Relaxed structures from a DFT study of these cases:
- interstitial Cl in TaSi2 (P6222)
- a neutral Si vacancy in TaSi2 (P6222)
- Cl trapped at a vacancy of Si in TaSi2 (P6222)
- a neutral Ta vacancy in TaSi2 (P6222)
- Cl trapped at a vacancy of Ta in TaSi2 (P6222)
- Cl migration by the interstitial mechanism in TaSi2 (P6222)

They can include metastable forms, forms that only their symmetry keeps from distorting, and reference structures, such as a clean host or a free molecule. Many lattices were held, and may come from another functional. Learned potentials proposed many of the starting structures, and made any amorphous part.

A supercell (1 Cl, 108 Si and 54 Ta atoms), relaxed in r2SCAN:
163
Lattice="0 0 13.1182 14.3445 0 0 -7.1723 12.4227 0" pbc="T T T"
Si 5.952 0.644 1.038
Si -3.518 11.77 1.048
Si 1.104 0.669 1.058
Si 10.708 0.655 1.088
Ta 3.571 2.074 1.104
Ta 8.383 2.075 1.085
Ta 13.138 2.071 1.082
Si 1.216 3.501 1.068
Si 6.04 3.485 1.088
Si 10.819 3.489 1.088
Si -1.266 4.8 1.086
Si 3.516 4.8 1.096
Si 8.307 4.801 1.091
Ta 1.192 6.22 1.087
Ta 5.967 6.202 1.094
Ta 10.757 6.209 1.092
Si -1.133 7.627 1.092
Si 3.648 7.63 1.091
Si 8.431 7.618 1.095
Si -3.648 8.922 1.087
Si 1.144 8.934 1.085
Si 5.906 8.927 1.09
Ta -5.971 10.342 1.086
Ta -1.18 10.353 1.097
Ta 3.595 10.351 1.089
Si 1.288 11.761 1.079
Si 6.019 11.763 1.076
Si 5.003 1.431 3.125
Ta -4.89 12.269 3.143
Ta 7.204 0.002 3.228
Si 2.332 2.996 3.199
Si -2.434 11.095 3.24
Si -0.024 1.288 3.255
Si 9.576 1.316 3.269
Si 11.952 2.834 3.269
Si 7.214 2.857 3.27
Ta 4.779 4.139 3.291
Ta 9.569 4.147 3.274
Ta -0.016 4.168 3.276
Si -2.394 5.457 3.278
Si 2.389 5.492 3.283
Si 7.169 5.459 3.277
Si -0.003 6.968 3.278
Si 4.779 6.969 3.282
Si 9.56 6.95 3.275
Ta -2.393 8.272 3.281
Ta 2.389 8.278 3.276
Ta 7.165 8.257 3.274
Si -4.795 9.537 3.281
Si 0.016 9.56 3.261
Si 4.773 9.576 3.279
Si 2.401 11.115 3.271
Si 7.108 11.063 3.255
Ta 4.774 12.421 3.279
Cl 3.152 1.054 4.869
Si -1.097 11.472 5.248
Ta 1.151 2.11 5.442
Si -6.105 11.673 5.439
Si 8.438 0.655 5.455
Si 13.202 0.656 5.462
Ta 6.046 2.111 5.466
Ta 10.765 2.067 5.456
Si -1.288 3.506 5.46
Si 8.319 3.492 5.47
Si 3.553 3.587 5.546
Si 1.24 4.816 5.472
Si 6.044 4.812 5.473
Si 10.817 4.792 5.465
Ta -1.196 6.209 5.468
Ta 3.58 6.231 5.477
Ta 8.369 6.206 5.467
Si -3.646 7.604 5.464
Si 1.143 7.621 5.47
Si 5.914 7.626 5.471
Si -1.123 8.891 5.481
Si 3.641 8.934 5.47
Si 8.424 8.915 5.463
Ta -3.564 10.278 5.468
Ta 1.222 10.337 5.462
Ta 5.951 10.348 5.471
Si 3.533 11.766 5.463
Si 4.506 0.199 6.349
Si 1.176 0.665 7.642
Si 10.708 0.659 7.648
Ta -1.186 2.072 7.642
Ta 8.393 2.084 7.654
Si 1.273 3.498 7.669
Si 6.053 3.53 7.669
Si 10.827 3.482 7.652
Si -1.254 4.799 7.657
Si 8.32 4.805 7.662
Si 3.527 4.854 7.686
Ta 1.189 6.222 7.661
Ta 5.985 6.226 7.667
Ta 10.752 6.193 7.654
Si -1.135 7.625 7.666
Si 3.65 7.639 7.661
Si 8.414 7.605 7.657
Si -3.656 8.862 7.657
Si 1.127 8.941 7.659
Si 5.913 8.934 7.659
Ta 8.324 10.311 7.667
Ta -1.201 10.367 7.666
Ta 3.597 10.359 7.653
Si 1.271 11.766 7.658
Si 6.042 11.773 7.653
Si 6.104 0.859 7.847
Ta 3.641 2.15 7.773
Si -3.708 11.408 7.879
Ta 11.957 0.003 9.83
Si 0.007 1.313 9.825
Si 9.574 1.305 9.844
Si 11.961 2.832 9.835
Ta 4.779 4.14 9.848
Ta 9.571 4.143 9.844
Ta 0 4.153 9.84
Si -2.389 5.452 9.841
Si 7.174 5.451 9.847
Si -0.001 6.972 9.845
Si 4.778 6.98 9.848
Si 9.565 6.96 9.845
Ta -2.39 8.28 9.848
Ta 2.388 8.283 9.842
Ta 7.172 8.275 9.846
Si 0 9.585 9.838
Si 4.782 9.588 9.84
Si 2.407 11.105 9.841
Si 7.168 11.123 9.844
Ta 2.377 0.022 9.888
Si 4.776 1.301 9.889
Si 2.381 2.853 9.869
Si 7.192 2.852 9.858
Si 2.388 5.464 9.85
Si -4.799 9.555 9.865
Si -2.354 11.11 9.887
Ta 0.034 12.389 9.889
Si 3.646 0.663 12.045
Si 8.454 0.66 12.033
Si 13.208 0.658 12.012
Ta 1.191 2.072 12.02
Ta 5.992 2.074 12.024
Ta 10.765 2.074 12.024
Si -1.258 3.491 12.02
Si 3.528 3.491 12.036
Si 8.316 3.493 12.029
Si 1.256 4.806 12.022
Si 6.036 4.8 12.029
Si 10.822 4.798 12.025
Ta -1.198 6.215 12.023
Ta 3.587 6.212 12.031
Ta 8.366 6.213 12.028
Si -3.646 7.621 12.028
Si 1.133 7.63 12.024
Si 5.917 7.621 12.03
Si -1.134 8.933 12.033
Si 3.648 8.935 12.024
Si 8.415 8.929 12.032
Ta -3.588 10.343 12.023
Ta 5.971 10.346 12.022
Ta 1.197 10.354 12.022
Si -6.049 11.754 12.03
Si -1.246 11.755 12.039
Si 3.535 11.765 12.02

A supercell (1 Cl, 108 Si and 54 Ta atoms), relaxed in r2SCAN:
163
Lattice="0 0 13.1182 14.3445 0 0 -7.1723 12.4227 0" pbc="T T T"
Si 1.919 0.313 0.571
Ta 8.375 10.292 1.049
Si 5.988 0.667 1.088
Si 10.685 0.652 1.106
Ta 3.682 2.104 1.07
Ta 8.374 2.073 1.091
Ta 13.063 2.099 1.098
Si 1.277 3.52 1.074
Si 6.056 3.491 1.088
Si 10.758 3.521 1.052
Si -1.264 4.805 1.087
Si 3.541 4.807 1.087
Si 8.293 4.806 1.083
Ta 1.204 6.214 1.089
Ta 5.965 6.199 1.085
Ta 10.75 6.215 1.08
Si -1.125 7.63 1.084
Si 3.642 7.62 1.093
Si 8.429 7.613 1.084
Si -3.637 8.918 1.076
Si 1.154 8.93 1.089
Si 5.906 8.906 1.084
Ta -1.139 10.341 1.088
Ta 3.587 10.344 1.093
Si 5.922 11.674 1.113
Si 1.268 11.763 1.094
Si -3.291 11.689 1.163
Cl 0.605 1.036 2.17
Si 11.777 2.988 3.21
Si 4.798 1.305 3.281
Si 9.545 1.306 3.293
Si 7.174 2.838 3.283
Si 2.413 2.861 3.291
Ta 4.784 4.147 3.278
Ta -0.015 4.235 3.296
Ta 9.53 4.181 3.281
Si -2.412 5.516 3.28
Si 2.397 5.466 3.28
Si 7.161 5.462 3.278
Si -0.001 6.987 3.28
Si 4.782 6.961 3.275
Si 9.557 6.977 3.274
Ta -2.387 8.286 3.277
Ta 2.389 8.262 3.283
Ta 7.168 8.277 3.274
Si -4.774 9.577 3.262
Si 0.02 9.581 3.286
Si 4.764 9.567 3.284
Si 7.152 10.967 3.256
Si -2.325 11.073 3.318
Si 2.383 11.103 3.284
Ta -4.712 12.361 3.269
Ta 0.011 12.414 3.288
Ta 4.731 12.399 3.319
Si -0.671 1.805 3.785
Ta -3.599 10.363 5.446
Si -6.053 11.792 5.422
Si 3.649 0.656 5.459
Si 8.428 0.661 5.473
Ta 1.193 2.092 5.508
Ta 5.977 2.068 5.466
Ta 10.771 2.072 5.473
Si 3.535 3.496 5.467
Si 8.304 3.483 5.47
Si 1.274 4.801 5.477
Si 6.038 4.794 5.464
Si 10.795 4.81 5.47
Ta -1.202 6.216 5.467
Ta 3.596 6.213 5.466
Ta 8.368 6.208 5.465
Si -3.651 7.636 5.462
Si 1.136 7.629 5.475
Si 5.917 7.614 5.462
Si -1.131 8.936 5.467
Si 3.64 8.928 5.471
Si 8.43 8.926 5.456
Ta 5.963 10.336 5.47
Ta 1.189 10.354 5.475
Si -1.243 11.774 5.483
Si 3.491 11.763 5.489
Si 13.164 0.52 5.614
Si -1.28 3.561 5.552
Si 5.924 0.654 7.647
Ta 3.586 2.07 7.642
Si 6.045 3.486 7.647
Ta -3.582 6.218 7.649
Ta 5.975 6.205 7.648
Si 8.434 7.628 7.642
Si -3.64 8.943 7.641
Si 5.905 8.913 7.644
Ta 8.366 10.35 7.623
Ta -1.189 10.351 7.649
Si -3.525 11.768 7.635
Si 1.122 0.641 7.651
Si 10.698 0.654 7.673
Ta 8.376 2.071 7.654
Ta 13.135 2.065 7.672
Si 1.258 3.487 7.659
Si 10.82 3.489 7.659
Si -1.25 4.826 7.686
Si 3.524 4.793 7.651
Si 8.307 4.795 7.65
Ta 1.195 6.214 7.656
Si -1.132 7.632 7.652
Si 3.643 7.618 7.653
Si 1.137 8.935 7.654
Ta 3.582 10.344 7.659
Si 6.014 11.713 7.703
Si 1.259 11.77 7.659
Ta 7.179 0.005 9.838
Si -0.002 1.29 9.834
Si 4.81 1.33 9.798
Si 9.569 1.317 9.845
Si 2.395 2.832 9.826
Si 7.18 2.834 9.833
Ta 0.004 4.139 9.843
Ta 4.788 4.141 9.829
Ta 9.563 4.144 9.837
Si 2.393 5.447 9.834
Si -2.392 5.455 9.838
Si 7.174 5.451 9.832
Si 0 6.976 9.838
Si 4.78 6.962 9.833
Si 9.568 6.973 9.827
Ta -2.39 8.287 9.831
Ta 2.39 8.275 9.838
Ta 7.171 8.272 9.827
Si -4.778 9.59 9.813
Si 0.003 9.589 9.836
Si 4.77 9.568 9.842
Si -2.384 11.113 9.827
Si 2.393 11.115 9.844
Si 7.14 11.062 9.782
Ta -4.776 12.406 9.814
Si 11.958 2.83 9.851
Ta 4.784 12.418 9.863
Si 3.733 0.672 11.93
Si -6.132 11.658 11.872
Si 8.442 0.654 12.024
Ta 1.221 2.078 11.975
Ta 5.99 2.065 12.019
Ta 10.777 2.063 12.04
Si -1.253 3.487 12.026
Si 3.526 3.503 12.008
Si 8.309 3.487 12.019
Si 1.264 4.808 12.017
Si 6.044 4.797 12.011
Si 10.821 4.809 12.003
Ta -1.194 6.208 12.02
Ta 3.586 6.218 12.019
Ta 8.377 6.205 12.011
Si -3.637 7.628 12.013
Si 1.136 7.624 12.022
Si 5.915 7.615 12.015
Si -1.132 8.931 12.016
Si 3.639 8.929 12.024
Si 8.446 8.903 11.996
Ta 1.196 10.349 12.021
Ta 5.973 10.33 12.017
Ta -3.588 10.363 12.015
Si -1.228 11.752 12.016
Si 3.519 11.762 12.03
Si 13.241 0.654 12.063

A supercell (1 Cl, 107 Si and 54 Ta atoms), relaxed in r2SCAN:
162
Lattice="0 0 13.1182 14.3445 0 0 -7.1723 12.4227 0" pbc="T T T"
Cl 1.039 0.608 1.097
Si 5.946 0.658 1.091
Si 10.68 0.655 1.097
Ta 3.677 2.122 1.092
Ta 8.376 2.072 1.094
Ta 13.155 2.052 1.099
Si 1.297 3.535 1.097
Si 6.056 3.495 1.093
Si 10.823 3.484 1.094
Si -1.25 4.783 1.098
Si 3.545 4.82 1.095
Si 8.317 4.801 1.093
Ta -3.582 6.212 1.092
Ta 1.207 6.214 1.095
Ta 5.983 6.216 1.092
Si -1.13 7.628 1.093
Si 3.642 7.622 1.093
Si 8.428 7.629 1.091
Si -3.655 8.946 1.088
Si 1.139 8.937 1.093
Si 5.908 8.919 1.089
Ta 3.565 10.339 1.093
Ta -1.188 10.36 1.09
Ta 8.354 10.361 1.086
Si 5.865 11.668 1.093
Si -3.464 11.778 1.089
Si 1.252 11.765 1.093
Ta 2.374 0.01 3.235
Ta 11.951 0.021 3.285
Si 4.801 1.31 3.278
Si 9.555 1.31 3.29
Si 2.398 2.816 3.272
Si 7.179 2.83 3.284
Si 11.936 2.845 3.28
Ta 0.003 4.13 3.286
Ta 4.787 4.133 3.274
Ta 9.565 4.143 3.281
Si -2.389 5.456 3.281
Si 2.393 5.454 3.281
Si 7.174 5.453 3.278
Si -0.001 6.968 3.28
Si 4.781 6.968 3.278
Si 9.562 6.972 3.277
Ta -2.394 8.28 3.274
Ta 2.388 8.275 3.283
Ta 7.173 8.287 3.27
Si -4.782 9.586 3.264
Si -0.001 9.588 3.279
Si 4.774 9.58 3.28
Si -2.394 11.113 3.281
Si 2.391 11.115 3.283
Si 7.162 11.098 3.276
Ta 0.004 12.415 3.284
Si -0.131 1.389 3.458
Si 3.633 0.662 5.447
Si 8.424 0.656 5.471
Si 13.17 0.651 5.517
Ta 1.2 2.081 5.495
Ta 5.976 2.071 5.466
Ta 10.751 2.072 5.477
Si -1.261 3.493 5.483
Si 3.531 3.49 5.466
Si 8.307 3.485 5.468
Si 1.256 4.793 5.472
Si 6.038 4.797 5.463
Si 10.814 4.798 5.469
Ta -1.197 6.21 5.467
Ta 3.586 6.214 5.466
Ta 8.368 6.21 5.464
Si -3.647 7.627 5.461
Si 1.135 7.625 5.467
Si 5.917 7.627 5.46
Si -1.138 8.935 5.463
Si 3.644 8.938 5.466
Si 8.43 8.936 5.454
Ta -3.596 10.358 5.451
Ta 1.192 10.353 5.467
Ta 5.975 10.36 5.455
Si -6.024 11.776 5.456
Si -1.256 11.767 5.467
Si 3.515 11.768 5.469
Ta 5.979 6.213 7.649
Si 8.435 7.628 7.646
Si -3.639 8.937 7.644
Si 5.915 8.934 7.643
Ta -5.971 10.349 7.636
Ta -1.195 10.351 7.648
Si -3.516 11.766 7.635
Si 1.126 0.65 7.652
Si 5.915 0.655 7.652
Si 10.695 0.654 7.661
Ta -1.194 2.075 7.668
Ta 3.583 2.068 7.652
Ta 8.371 2.07 7.654
Si 1.26 3.493 7.668
Si 6.043 3.487 7.652
Si 10.825 3.489 7.658
Si -1.251 4.802 7.66
Si 3.526 4.794 7.652
Si 8.309 4.796 7.652
Ta -3.579 6.214 7.652
Ta 1.196 6.211 7.655
Si -1.133 7.626 7.652
Si 3.647 7.626 7.651
Si 1.135 8.937 7.652
Ta 3.589 10.353 7.653
Si 1.256 11.767 7.653
Si 6.029 11.761 7.653
Si 0.016 1.316 9.848
Si 4.788 1.311 9.839
Si 9.565 1.309 9.844
Si 7.174 2.83 9.841
Si 11.956 2.832 9.849
Ta 4.782 4.137 9.838
Ta 9.563 4.141 9.841
Si -2.39 5.448 9.843
Si 2.391 5.449 9.837
Si 7.173 5.449 9.836
Si -0.001 6.97 9.841
Si 4.781 6.967 9.833
Si 9.564 6.966 9.835
Ta -2.391 8.28 9.837
Ta 2.39 8.278 9.838
Ta 7.171 8.273 9.828
Si -4.777 9.582 9.821
Si 0 9.59 9.837
Si 4.779 9.582 9.835
Si -2.393 11.114 9.832
Si 2.391 11.11 9.838
Si 7.152 11.081 9.79
Ta -4.769 12.421 9.808
Ta 0.003 12.421 9.839
Ta 4.789 12.415 9.85
Si 2.389 2.814 9.855
Ta 0.001 4.129 9.853
Si -6.029 11.619 11.85
Si 3.635 0.667 12.032
Si 8.426 0.655 12.026
Si 13.192 0.653 12.027
Ta 5.973 2.078 12.03
Ta 10.764 2.067 12.033
Si -1.26 3.486 12.04
Si 3.536 3.501 12.025
Si 8.31 3.484 12.026
Si 1.255 4.795 12.022
Si 6.041 4.802 12.02
Si 10.819 4.794 12.026
Ta -1.198 6.207 12.029
Ta 3.582 6.217 12.019
Ta 8.372 6.21 12.023
Si -3.64 7.623 12.022
Si 1.133 7.626 12.024
Si 5.914 7.616 12.014
Si -1.138 8.936 12.024
Si 3.651 8.935 12.021
Si 8.433 8.913 12.023
Ta 5.996 10.338 12.021
Ta -3.591 10.358 12.017
Ta 1.189 10.352 12.022
Si -1.251 11.767 12.022
Si 3.512 11.766 12.025
Ta 1.196 2.048 12.07

A supercell (1 Cl, 108 Si and 53 Ta atoms), relaxed in r2SCAN:
162
Lattice="0 0 13.1182 14.3445 0 0 -7.1723 12.4227 0" pbc="T T T"
Si 1.261 0.75 0.97
Si 5.912 0.669 1.085
Si 10.688 0.664 1.092
Ta -1.162 2.07 1.101
Ta 3.578 2.087 1.052
Ta 8.363 2.073 1.088
Si 1.261 3.504 1.086
Si 6.029 3.488 1.089
Si 10.824 3.492 1.085
Si -1.256 4.804 1.082
Si 3.525 4.803 1.091
Si 8.301 4.794 1.092
Ta 1.2 6.227 1.091
Ta 5.98 6.22 1.092
Ta 10.753 6.21 1.089
Si -1.133 7.632 1.086
Si 3.642 7.631 1.096
Si 8.44 7.649 1.097
Si 1.122 8.949 1.1
Si 5.897 8.925 1.083
Si -3.616 8.962 1.097
Ta -5.934 10.407 1.128
Ta -1.204 10.362 1.097
Ta 3.588 10.362 1.102
Si -3.573 11.802 1.07
Si 1.251 11.774 1.091
Si 6.051 11.82 1.059
Cl -5.667 12.05 3.11
Si 6.8 10.846 3.168
Ta 7.141 0.001 3.278
Ta 11.936 0.02 3.285
Si 4.693 1.257 3.264
Si 9.543 1.314 3.28
Si 2.376 2.819 3.276
Si 7.143 2.815 3.27
Si 11.933 2.857 3.274
Ta 4.776 4.139 3.282
Ta 9.553 4.134 3.281
Ta -0.007 4.204 3.276
Si 2.395 5.437 3.278
Si 7.161 5.438 3.28
Si -2.396 5.458 3.279
Si 9.564 6.933 3.286
Si -0.006 6.968 3.282
Si 4.775 6.95 3.281
Ta -2.379 8.245 3.282
Ta 2.38 8.274 3.281
Ta 7.175 8.257 3.287
Si -4.725 9.429 3.321
Si 4.699 9.529 3.316
Si -0.025 9.604 3.289
Si -2.466 11.145 3.289
Si 2.376 11.12 3.286
Si -0.146 1.532 3.377
Si 3.502 0.629 5.401
Ta 5.944 2.064 5.449
Si 13.243 0.614 5.47
Si 8.412 0.652 5.469
Ta 1.195 2.094 5.512
Ta 10.751 2.068 5.463
Si -1.258 3.484 5.468
Si 3.516 3.48 5.459
Si 8.287 3.476 5.461
Si 1.259 4.803 5.463
Si 6.025 4.794 5.468
Si 10.807 4.792 5.468
Ta -1.2 6.208 5.467
Ta 3.585 6.221 5.468
Ta 8.36 6.198 5.473
Si -3.652 7.613 5.471
Si 1.131 7.63 5.471
Si 5.916 7.622 5.475
Si -1.144 8.94 5.467
Si 3.632 8.932 5.492
Si 8.413 8.945 5.49
Ta -3.583 10.325 5.508
Ta 5.987 10.345 5.489
Ta 1.189 10.354 5.471
Si -1.268 11.757 5.467
Si 3.517 11.766 5.473
Si -5.898 11.794 5.597
Si 5.907 0.654 7.642
Ta 3.595 2.071 7.647
Ta 8.361 2.067 7.648
Ta 13.142 2.062 7.645
Si 6.033 3.475 7.645
Si 10.814 3.481 7.649
Si 3.526 4.799 7.646
Si 1.137 0.666 7.692
Si 10.695 0.655 7.651
Si 1.26 3.496 7.654
Si -1.258 4.795 7.653
Si 8.303 4.787 7.654
Ta 1.191 6.216 7.653
Ta 5.976 6.207 7.657
Ta 10.755 6.202 7.655
Si -1.138 7.625 7.654
Si 3.649 7.624 7.664
Si 8.427 7.612 7.657
Si -3.653 8.928 7.667
Si 1.13 8.938 7.656
Si 5.911 8.933 7.668
Ta -1.197 10.349 7.656
Ta 8.363 10.336 7.703
Ta 3.588 10.355 7.663
Si -3.518 11.78 7.655
Si 1.258 11.768 7.654
Si 6.044 11.753 7.668
Ta 2.397 0.002 9.842
Ta 7.176 0.005 9.835
Ta 11.951 0.005 9.84
Si -0.005 1.31 9.824
Si 4.785 1.312 9.832
Si 9.564 1.316 9.838
Si 2.404 2.848 9.815
Si 7.175 2.836 9.832
Si 11.952 2.836 9.833
Ta 0.004 4.148 9.833
Ta 4.789 4.148 9.835
Ta 9.566 4.142 9.84
Si -2.389 5.452 9.838
Si 2.395 5.458 9.836
Si 7.177 5.451 9.842
Si 0.001 6.981 9.838
Si 4.783 6.978 9.842
Si 9.562 6.972 9.844
Ta -2.387 8.285 9.842
Ta 2.394 8.29 9.844
Ta 7.178 8.283 9.845
Si 0.001 9.597 9.844
Si -2.389 11.12 9.834
Si 2.39 11.118 9.842
Si -4.772 9.588 9.852
Si 4.787 9.597 9.851
Si 7.171 11.123 9.853
Si 3.664 0.666 12.002
Si 8.433 0.66 12.021
Si 13.218 0.685 12.006
Ta 1.187 2.114 11.958
Ta 5.981 2.079 12.014
Ta 10.766 2.072 12.024
Si -1.247 3.49 12.021
Si 3.523 3.501 12.007
Si 8.308 3.49 12.024
Si 1.255 4.822 12.019
Si 6.036 4.8 12.024
Si 10.82 4.801 12.019
Ta -1.197 6.22 12.02
Ta 3.586 6.226 12.025
Ta 8.367 6.22 12.034
Si -3.643 7.631 12.027
Si 1.136 7.636 12.025
Si 5.922 7.629 12.023
Si -1.136 8.95 12.027
Si 3.645 8.949 12.031
Si 8.433 8.955 12.022
Ta -3.57 10.354 12.01
Ta 1.198 10.358 12.029
Ta 5.985 10.36 12.036
Si -6.03 11.781 12.01
Si -1.255 11.773 12.021
Si 3.532 11.77 12.028
